DFT results

| Formula | Space group | Method | Result |
|---|---|---|---|
| Fe5O7F3 | Pmn21 | r2SCAN+U | electron mass (along c) 2.3 m_e; electron mass (along b) 3.1 m_e |
| Ba3Mo2O9 | R-3c | DFT-r2SCAN | electron mass (in the ab plane) 8.9 m_e; electron mass (along c) 2.4 m_e |
| BaFe2(PO4)2 | P3121 | r2SCAN+U | electron mass (in the ab plane) 0.77 m_e; electron mass (along c) 2.5 m_e |
| Rb2LiBO3 | C2 | DFT-r2SCAN | electron mass (at 2° from [101]) 0.45 m_e; electron mass (along b) 0.49 m_e; electron mass (at 11° from [10−1]) 0.55 m_e |